monoclinic Mg2PdAu6 (C2/m), Cd substituting for Mg, 1 out of 8
functional: PBEsol
mean density of states in a window of roughly ±0.4 eV centred on E_F: 0.291 states/eV per atom

antifluorite magnesium methanide(111) surface, film 9.4 angstroms in thickness
functional: WC
calculated minimum direct band gap: 0.657 eV